Simulation summary

| Compound | Case | Theory | Remark | E_mix (reference: MoSe2 and MoS2 sheets of the same type) [meV atom⁻¹] |
|---|---|---|---|---|
| Mo3Se2S4 | 2D slab | r2SCAN+rVV10 | doubtful: it includes the strain energy of another functional's geometry | -2.111 |